| compound | space group | system | method | result |
|---|---|---|---|---|
| SnSi2Ge3 | P3m1 | - | B3LYP | computed band gap 1.0 eV |
| Mn2Au3Ni3 | P-4m2 | using the Mn2Pd3Ni3 cell parameters | GGA-PBEsol | magnetization M 1.2 μB/atom |
| HfZrO4 | P-4m2 | - | PBE0 | computed band gap 6.7 eV |
| Ga5PAs4 | R3m | - | GGA-PBE | unit cell dimension a 4.030 Å; c lattice constant 49.35 Å; density ρ 4.876 g/cm³; average distance from each atom to its closest neighbor 2.454 Å; smallest first-neighbour distance of phosphorus 2.389 Å; distance from phosphorus to the furthest atom in its first coordination sphere 2.443 Å |